DFT results

compound	system	theory	remark	²⁹Si a_iso [MHz]	b(²⁹Si) (A∥ = a + 2b) [MHz]
4H-carborundum	complex formed by a vanadium-for-silicon substitution and a fluorine-for-carbon substitution, 4H polytype, charge +2, spin 1, on the hexagonal site of C and the quasi-cubic site of Si, about C1 symmetry, nucleus: Si with 4 C at 1.87 to 1.90 Å, 3.14 Å from the atom with the most spin, mean of 2 alike	HSE06 hybrid DFT	the isotropic part lacks core polarization	-15.5	-1.23